1. glassy Al$_{3}$O$_{3}$N, reaction Al-O + H2 → Al-H + H-O of one molecule with one Al-O bond, lowest found in a search over such bonds: r2SCAN on r2SCAN+rVV10 geometries (remark: the same calculation in r2SCAN+rVV10 missed its lab check on reaction energies; a learned potential made the glass; the search is unsure in glasses with a metal; the attacked bond doesn't fully break) ΔE$_{r}$ with respect to the isolated gas molecule and the empty glass host (exothermic if < 0) 0.39 eV
2. an N dangling bond (backed by two Ga and one Al) with added F near the interface of Al2O3 on Al0.25Ga0.75N(0001), 1.3 Å into the Al0.25Ga0.75N from interface 2, the N face, (000-1), of Al0.25Ga0.75N against Al2O3: HSE06 hybrid DFT (remark: one site in one model; the passivant doesn't stay bonded at the defect; the defect moves or rebonds away from this site) total spin magnetic moment (q = -1) 1 Bohr magnetons, minimum bond length at the F atom (F–Al bond), charge state -1 1.903 Å, net atomic charge on the F atom from IAO population analysis, charge state -1 -0.50 e, largest atomic Hirshfeld spin population, on N, charge state -1 0.73 Bohr magnetons
3. monoclinic hafnium(IV) oxide (P2$_{1}$/c), (H$_{i}$–S$_{O}$) defect complex, on the O site with 3 Hf neighbours at a mean 2.08 Å, net spin 1 μB at charge +2 and 0 μB at charge +1: DD-r2SCAN (remark: it has rearranged away from the named sites; one charge is never the lowest (negative U); such barriers missed their lab check, and real ones can be far lower) classical barrier to electron trapping by the defect in charge state +2, from configuration-coordinate curves 1.53 eV, Marcus barrier height for electron trapping at the defect with charge +2 2.27 eV
4. orthorhombic iridium monosilicide (IrSi) (Pnma), vacancy-assisted Zn migration, on Si's site, paired with a vacancy of Si, axes b < a < c: r2SCAN meta-GGA (remark: this method missed its lab check) diffusion activation energy at constant vacancy concentration 0.77 eV
5. In-Zn-O in the amorphous phase (In:Zn at. ratio 1:3), O atom (bonded to 2 In and 1 Zn; 2.57 Å from the defect) at interstitial H (charge +1; as a hydroxyl; nearest metals Zn at 2.4 Å, In at 2.5 Å, Zn at 2.5 Å, In at 2.6 Å and Zn at 3.0 Å): HSE06 on r2SCAN geometries (remark: such values missed their lab check; a learned potential made the glass) oxygen-17 quadrupolar coupling C_Q 4.94 MHz
6. NF$_{3}$ on the 2×1 Ge(100) surface, each dimer half OH- and half H-terminated, with the OH ends all on one side of the row, coverage 0.78 per nm², intact: RPBE-D3//r2SCAN+rVV10 (remark: not checked against measurements; at best metastable, as a reacted form is lower in r2SCAN+rVV10) adsorption energy, negative when adsorption is favourable -0.11 eV
7. Ga-Zn-O in the amorphous phase (Ga:Zn at. ratio 5:1), Ga atom (bonded to 5 O at 1.87 to 2.03 Å), defect-free, quenched sample 4: r2SCAN with semicore states (remark: such values missed their lab check; a learned potential made the glass) ⁷¹Ga C_Q -22.5 MHz
8. cubic platinum (Pt) (Fm$\bar{3}$m), Cr on Pt's site at the coherent twin boundary on (111): r2SCAN meta-GGA (remark: this method missed its lab check) Δγ per 1% of sites (dilute random solution estimate) -1.3 mJ/m²